DFT results

With DFT-PBE, we obtain for PbSn in I-4m2 a min. optical phonon freq. at Γ (imag. as negative) of 25.54 cm-1. With SevenNet-l3i5+D3(BJ) (machine-learned potential), we obtain for NaCa2Ta3O10 in P4/mmm a V/N of 14 Å^3/atom. With PET-OMat-S (machine-learned potential), we obtain for TiWO5 in Pmn21 a V/N of 14 Å^3/atom. Calculations on Co3NiAl4 in R3 (-1.5% uniaxial strain along [11-20]) with MEAM (force field) yield a V/N of 12 Å^3/atom.